r²SCAN run on A-site-ordered spinel CuInCr4Se8 finished: mean linear thermal expansion (1000 K) = 10.5 ppm/K, mean linear thermal expansion (1300 K) = 10.5 ppm/K
r²SCAN run on manganese thiochromite (C2/m) finished: mean linear thermal expansion (1000 K) = 12.1 ppm/K
r²SCAN run on BeCN2 (I-42d) finished: mean linear thermal expansion (200 K) = 3.9 ppm/K, mean linear thermal expansion (300 K) = 5.9 ppm/K, mean linear thermal expansion (400 K) = 7.1 ppm/K, mean linear thermal expansion (500 K) = 7.8 ppm/K, mean linear thermal expansion (700 K) = 8.6 ppm/K, mean linear thermal expansion (1000 K) = 9.2 ppm/K
r²SCAN run on HfZrO4 (P-4m2) finished: mean linear thermal expansion (1000 K) = 12.4 ppm/K
r²SCAN+U run on CaV2O5 (Pmmn) finished: mean linear thermal expansion (100 K) = 4.8 ppm/K, mean linear thermal expansion (200 K) = 8.3 ppm/K, mean linear thermal expansion (300 K) = 9.9 ppm/K, mean linear thermal expansion (400 K) = 10.7 ppm/K, mean linear thermal expansion (500 K) = 11.1 ppm/K, mean linear thermal expansion (700 K) = 11.6 ppm/K
r²SCAN run on ditungsten carbide (Pbcn) finished: mean linear thermal expansion (100 K) = 3.2 ppm/K, mean linear thermal expansion (200 K) = 4.4 ppm/K, mean linear thermal expansion (300 K) = 5.1 ppm/K, mean linear thermal expansion (400 K) = 5.5 ppm/K, mean linear thermal expansion (500 K) = 5.7 ppm/K, mean linear thermal expansion (700 K) = 6.0 ppm/K; vs experimental value: linear thermal expansion coefficient = 5.8 10⁻⁶/K (orthorhombic)
r²SCAN run on TiGeSi (C2/c) finished: mean linear thermal expansion (1000 K) = 12.4 ppm/K, mean linear thermal expansion (1300 K) = 12.5 ppm/K
r²SCAN run on perovskite strontium germanate finished: mean linear thermal expansion (1000 K) = 14.1 ppm/K, mean linear thermal expansion (1300 K) = 14.2 ppm/K
r²SCAN run on Zn2PN3 (Cmc21) finished: mean linear thermal expansion (100 K) = 1.7 ppm/K, mean linear thermal expansion (200 K) = 3.7 ppm/K, mean linear thermal expansion (300 K) = 5.1 ppm/K, mean linear thermal expansion (400 K) = 5.9 ppm/K, mean linear thermal expansion (500 K) = 6.5 ppm/K, mean linear thermal expansion (700 K) = 7.0 ppm/K
r²SCAN+rVV10 run on r-BS (R-3m) finished: mean linear thermal expansion (1000 K) = 8.3 ppm/K, mean linear thermal expansion (1300 K) = 8.4 ppm/K
r²SCAN+rVV10 run on BiF5 (I4/m) finished: mean linear thermal expansion (100 K) = 36.0 ppm/K, mean linear thermal expansion (200 K) = 43.0 ppm/K, mean linear thermal expansion (300 K) = 45.0 ppm/K
r²SCAN run on D0a MoNi3 finished: mean linear thermal expansion (1000 K) = 9.7 ppm/K, mean linear thermal expansion (1300 K) = 9.8 ppm/K
r²SCAN+U run on LuVO3 perovskite finished: mean linear thermal expansion (100 K) = 3.1 ppm/K, mean linear thermal expansion (200 K) = 5.9 ppm/K, mean linear thermal expansion (300 K) = 7.4 ppm/K, mean linear thermal expansion (400 K) = 8.2 ppm/K, mean linear thermal expansion (500 K) = 8.6 ppm/K, mean linear thermal expansion (700 K) = 9.0 ppm/K
r²SCAN run on YAB (YAB) finished: mean linear thermal expansion (1000 K) = 6.6 ppm/K, mean linear thermal expansion (1300 K) = 6.8 ppm/K
r²SCAN run on beta-molybdenum diboride finished: mean linear thermal expansion (1000 K) = 7.2 ppm/K, mean linear thermal expansion (1300 K) = 7.3 ppm/K
r²SCAN+U run on double perovskite Ca2CoWO6 finished: mean linear thermal expansion (100 K) = 4.4 ppm/K, mean linear thermal expansion (200 K) = 8.0 ppm/K, mean linear thermal expansion (300 K) = 9.6 ppm/K, mean linear thermal expansion (400 K) = 10.3 ppm/K, mean linear thermal expansion (500 K) = 10.7 ppm/K, mean linear thermal expansion (700 K) = 11.2 ppm/K